DFT results

We ran hybrid DFT (HSE06) on charge-compensated Ba-doped tetragonal Hf₀.₇₅Zr₀.₂₅O₂ (P42/nmc) with Ba on 3.12% of cation sites and vacancies on 1.56% of O sites (0 GPa, Hf₂₃Zr₈BaO₆₃ quasirandom supercell, single configuration) (remark: not checked against measurements; the tetragonal cell is distorted, and is tetragonal only on average) and found that its direction-averaged optical permittivity is 4.50.
We ran r²SCAN+rVV10 on monoclinic (P21/c) HfO2 with Fe on 6.25% of the cation sites and compensating vacancies on 1.56% of the O sites (stress-free, one quasi-random Hf30Fe2O63 cell) (remark: not checked against measurements) and found that its direction-averaged optical permittivity is 4.67.
We ran DFT (r2SCAN) on polar o-ZrO₂ with 6.25% of the cations replaced by Sm and 1.56% of the O sites left vacant as compensation (0 GPa, Zr₃₀Sm₂O₆₃ quasirandom supercell, single configuration) (remark: not checked against measurements) and found that its direction-averaged optical permittivity is 4.97.
We ran DFT-PBEsol on P21/c ZrO₂ co-doped with 6.25% La on the cation sublattice and 3.12% F on the anion sublattice (0 GPa, Zr₃₀La₂O₆₂F₂ quasirandom supercell, single configuration) (remark: not checked against measurements) and found that its direction-averaged optical permittivity is 5.20.
When Hf₀.₅Zr₀.₅O₂ in the tetragonal P42/nmc phase with 6.25% titanium substitution on the cation sublattice (epitaxially strained to the (001) plane of the polar phase at 0% biaxial strain, in its own lowest-energy orientation, single Hf₁₅Zr₁₅Ti₂O₆₄ SQS) is calculated with DFT (r2SCAN) (remark: not checked against measurements; the tetragonal cell is distorted, and is tetragonal only on average), the direction-averaged optical permittivity is 4.92.
We ran DFT-PBEsol on yttrium- and titanium-doped Pca2_1 HfO₂ with the two dopants on 6.25% and 3.12% of the cation sites respectively and 1.56% of the O sites vacant for charge compensation (0 GPa, Hf₂₉Y₂TiO₆₃ quasirandom supercell, single configuration) (remark: not checked against measurements) and found that its direction-averaged optical permittivity is 5.12.
When magnesium-doped Hf₀.₅Zr₀.₅O₂, monoclinic P21/c polymorph, 6.25% cation-site substitution, 3.12% of O sites vacant as compensation (0 GPa, Hf₁₅Zr₁₅Mg₂O₆₂ quasirandom supercell, single configuration) is calculated with DFT-PBEsol (remark: not checked against measurements), the direction-averaged optical permittivity is 4.96.
We ran DFT (r2SCAN) on ZrO₂ in the tetragonal P42/nmc phase with 12.5% cerium substitution on the cation sublattice (epitaxially strained to the (111) plane of the polar phase at +2% biaxial strain, in its own lowest-energy orientation, single Zr₂₈Ce₄O₆₄ SQS) (remark: not checked against measurements; the tetragonal cell is distorted, and is tetragonal only on average) and found that its direction-averaged optical permittivity is 5.24.
When P42/nmc-phase HfO₂ (tetragonal) (polar-phase (001) in-plane lattice, ε_∥ = 0%, this phase in its lowest-energy epitaxial orientation) is calculated with DFT (r2SCAN) (remark: not checked against measurements), the direction-averaged optical permittivity is 4.72.
We ran DFT (r2SCAN) on monoclinic (P21/c) Hf0.5Zr0.5O2 with Zn on 9.38% of the cation sites and compensating vacancies on 4.69% of the O sites (stress-free, one quasi-random Zr15Hf14Zn3O61 cell) (remark: not checked against measurements) and found that its direction-averaged optical permittivity is 4.57.
We ran DFT (LDA) on indium-doped HfO₂, monoclinic P21/c polymorph, 18.8% cation-site substitution, 4.69% of O sites vacant as compensation (0 GPa, Hf₂₆In₆O₆₁ quasirandom supercell, single configuration) (remark: not checked against measurements) and found that its direction-averaged optical permittivity is 4.84.
We ran DFT-PBEsol on the polar Pca2₁ phase of HfO₂ with 3.12 cat.% Gd and F on 1.56% of anion sites (0 GPa, Hf₃₁GdO₆₃F quasirandom supercell, single configuration) (remark: not checked against measurements) and found that its direction-averaged optical permittivity is 5.09.
When monoclinic (P21/c) HfO2 with N on 3.12% of the anion sites and F on 3.12% of the anion sites (no applied stress or strain, modeled with a Hf₃₂O₆₀N₂F₂ cell) is calculated with DFT-PBEsol (remark: not checked against measurements), the direction-averaged optical permittivity is 4.98.
We ran DFT (r2SCAN) on ZrO₂ in the tetragonal P42/nmc structure with Nb replacing 3.12% of the cations and N replacing 1.56% of the anions (0 GPa, Zr₃₁NbO₆₃N quasirandom supercell, single configuration) (remark: not checked against measurements) and found that its direction-averaged optical permittivity is 5.16.
We ran r²SCAN+rVV10 on polar Pca2₁ Hf₀.₅Zr₀.₅O₂ with cation-site fractions of 6.25% La and 6.25% Ta (0 GPa, Hf₁₄Zr₁₄La₂Ta₂O₆₄ quasirandom supercell, single configuration) (remark: not checked against measurements) and found that its direction-averaged optical permittivity is 4.93.
We ran DFT-PBEsol on polar orthorhombic (Pca21) Hf0.5Zr0.5O2 with Te on 6.25% of the cation sites (stress-free, one quasi-random Hf15Zr15Te2O64 cell) (remark: not checked against measurements) and found that its direction-averaged optical permittivity is 5.50.
When tetragonal (P42/nmc) HfO2 with Y on 6.25% of the cation sites, Si on 3.12% of the cation sites and compensating vacancies on 1.56% of the O sites (stress-free, one quasi-random Hf29Y2SiO63 cell) is calculated with DFT-PBEsol (remark: not checked against measurements), the direction-averaged optical permittivity is 5.06.
We ran DFT-PBEsol on charge-compensated Ba-doped tetragonal ZrO₂ (P42/nmc) with Ba on 3.12% of cation sites and vacancies on 1.56% of O sites (epitaxially strained to the (111) plane of the polar phase at +3% biaxial strain, in its own lowest-energy orientation, single Zr₃₁BaO₆₃ SQS) (remark: not checked against measurements; the tetragonal cell is distorted, and is tetragonal only on average) and found that its direction-averaged optical permittivity is 5.38.
When HfO₂ in the tetragonal P42/nmc phase with 6.25% tin substitution on the cation sublattice (0 GPa, Hf₃₀Sn₂O₆₄ quasirandom supercell, single configuration) is calculated with hybrid DFT (HSE06) (remark: not checked against measurements; the tetragonal cell is distorted, and is tetragonal only on average), the direction-averaged optical permittivity is 4.39.
We ran DFT (LDA) on polar orthorhombic (Pca21) HfO2 with Y on 12.5% of the cation sites and compensating vacancies on 3.12% of the O sites, with the dopants filling adjacent cation planes in turn, normal to the polar phase's a axis (stress-free, Hf28Y4O62 cell) (remark: not checked against measurements) and found that its direction-averaged optical permittivity is 5.00.